r2SCAN meta-GGA predicts that Ti₃Pt₃Ge₂Si (#44) (+1.6% biaxial strain in the (001) plane) has an atomic volume of 17.5 A^3/atom.

DFT-LDA gives NaGeO (I4/mmm) a DOS near EF (about ±0.2 eV) of 0.253 states/eV per atom.

TM gives 1T-VTe2 (P-3m1) a DOS near EF (about ±0.2 eV) of 0.757 states/eV per atom, a mean carrier speed at the Fermi energy of 2.327 10⁵ m/s, a spin polarization around the Fermi energy of 52.96 % and a largest local spin magnetic moment μ_spin of 1.197 Bohr magnetons.

WC predicts that cubic CaVO3 (Pm-3m) (on the lattice of SrVO3) has a DOS near EF (about ±0.2 eV) of 0.337 states/eV per atom.

mBEEF predicts that Ni₂PdCu₆Sn₃ (#44) (at 20 GPa) has a DOS near EF (about ±0.4 eV) of 0.375 states/eV per atom.

PET-OMAD-S (machine-learned potential) predicts that NaHg2LaP2 (P-3m1) (remark: doubtful: it relaxed to a cell whose proportions differ from the given one's by over 8%) has a formation energy per atom of -0.43 eV atom⁻¹.

GGA-PBEsol gives CsKInBi (#160) (at 2 GPa) an average electron effective mass of 0.39 m_0.

vdW-DF-cx+SOC gives PuAl₃ (#221) (+3% biaxial strain in the (001) plane) a calculated Eg of 0.00 eV.

r2SCAN meta-GGA predicts that Pu₃Pb (#99) has a DOS near EF (about ±0.4 eV) of 1.760 states/eV per atom and a largest local spin magnetic moment μ_spin of 5.603 Bohr magnetons.

HSE06 hybrid DFT predicts that CN (Pnnm) (at 4 GPa) has a first-shell N bond distance (max.) of 1.463 angstrom and a dilatation ΔV/V of -1.070 %.

HSE06 hybrid DFT predicts that SrCoIn (#62) has a calculated Eg of 0.00 eV.

HSE06 hybrid DFT predicts that ordered PbZn₂S₀.₅Se₂.₅ (#8) has a Pb-site bond length averaged over the 4 nearest neighbours of 2.927 angstrom.

HSEsol gives NbMn₂Te₆ (#12) a calculated Eg of 0.00 eV.

MS-PBEl gives Sr₂NiTaO₆ (#225) (spins ferromagnetic) a DOS near EF (about ±0.4 eV) of 0.145 states/eV per atom, a spin polarization around the Fermi energy of 98.41 % and a largest local spin magnetic moment μ_spin of 1.029 Bohr magnetons.

r2SCAN meta-GGA predicts that Zr₂TiGa₃ (#123) has an atomic volume of 17.8 A^3/atom.

r2SCAN meta-GGA predicts that Ta₇W (#166) has an atomic volume of 17.8 A^3/atom.

HSE06 hybrid DFT predicts that Hf₂NbTl (#63) has a DOS near EF (about ±0.2 eV) of 0.706 states/eV per atom.

r2SCAN+D3(BJ) predicts that VZrPt2S8 (P3m1) has a DOS near EF (about ±0.4 eV) of 0.269 states/eV per atom, a spin polarization around the Fermi energy of 68.39 % and a largest local spin magnetic moment μ_spin of 1.393 Bohr magnetons.

r2SCAN meta-GGA predicts that Ba₂SnTiO₆ (#225) (-1.5% uniaxial strain along [110]) has an atomic volume of 13.3 A^3/atom.

r2SCAN meta-GGA predicts that HfZrSiO₆ (#156) has an average electron effective mass of 1.56 m_0.

MS0 gives C₂₆H₂₆Br₂N₂O₃ (#2) (remark: doubtful) an average electron effective mass of 7.54 m_0.

r2SCAN+rVV10 gives MnCo₄Al₂Ga (#47) (remark: doubtful: it includes the strain energy of another functional's geometry) a formation energy per atom of -0.39 eV atom⁻¹.

GGA-PBEsol predicts that ordered Rb₀.₅Na₀.₅AgTe (#164) has a formation energy per atom of -0.55 eV atom⁻¹.

RPA@r2SCAN gives 2H-NbS₂ (remark: doubtful: a label or description may not fit the structure that was computed) a relative total energy (R3m phase taken as zero) of -11.82 meV/atom.

SOGGA predicts that Sc₃RuGa₂Zn₃ (#189) has an atomic volume of 16.8 A^3/atom.

SCC-DFTB+LJ (tight binding) gives C18H10S4 (P-1) (at 8 GPa) (remark: doubtful) a directional harmonic mean hole mass ⟨1/mh*⟩⁻¹ of 1.227 m_0.

r2SCAN+rVV10 predicts that C4H10Cl2N10Zn (C2/c) (at 12 GPa) (remark: doubtful) has a directional harmonic mean hole mass ⟨1/mh*⟩⁻¹ of 3.001 m_0.

DFT-LDA gives FeNi₅As (#123) (at 7.5 GPa) an atomic volume of 11.0 A^3/atom.

GGA-PBEsol gives Ba₂Mg₄AlSn₃ (#115) a formation energy per atom of -0.45 eV atom⁻¹.

HSE12+SOC gives C₄H₁₂Br₆O₄Ta₂ (#2) (at 1 GPa) a calculated lowest direct band-gap energy E_dir of 3.930 eV.

GGA-PBEsol gives RuIr (#51) a formation energy per atom of -0.05 eV atom⁻¹.

HSE06 hybrid DFT gives MoRh₃Al₂ (#123) (remark: without LO-TO splitting) a highest Γ-point phonon frequency of 396 cm^-1.